{"compound": "ZrAgZn₂", "space_group": "Fm3̄m, cubic", "method": "DFT (PBEsol)", "minimum optical phonon frequency ω_min at the Γ point (imaginary modes negative) [1/cm]": 127.9, "reflectance R at λ = 589 nm [%]": 47.95, "n at 589 nm": 2.991, "extinction coefficient k at 589 nm": 2.656, "n at 193 nm": 1.590, "extinction coefficient k at 193 nm": 2.498}
{"compound": "LaCoIn6", "space_group": "P4/mmm", "method": "DFT (PBEsol)", "minimum optical phonon frequency ω_min at the Γ point (imaginary modes negative) [1/cm]": 25.82}
{"compound": "MgCu2SnSe4", "space_group": "I-4", "method": "PET-OMAD-S (machine-learned potential)", "minimum optical phonon frequency ω_min at the Γ point (imaginary modes negative) [1/cm]": 56.61}
{"compound": "Ag₂HgGeS₂Se₂", "space_group": "Fmm2, orthorhombic", "method": "MACE-MPA-0+D3(BJ) (machine-learned potential)", "minimum optical phonon frequency ω_min at the Γ point (imaginary modes negative) [1/cm]": 14.52}